DFT results

* Sc2In3YN6 (space group C2/m): r²SCAN+D3(BJ) formation energy -1.07 eV per atom
* EuGe2-type barium disilicide, (10-10) in-plane biaxial strain of +0.75%: HSE06 electronic density of states near the Fermi level (within about 0.2 eV) 0.196 states/eV per atom, ⟨vF⟩ 6.072 10⁵ m/s, energy relative to the unstrained structure 0.933 meV/atom, mean biaxial stress (tension positive) 0.814 GPa